DFT results

MoIr4Cu3Al4(100) surface (No. 5), 8.1 Å film
functional: vdW-DF3-opt1
E_vac − E_F: 4.94 eV

Ir3Rh2(110) surface (No. 139), 5.7 Å film
functional: PET-OMAD-S (machine-learned potential)
surface energy per unit area: 2.89 J m-2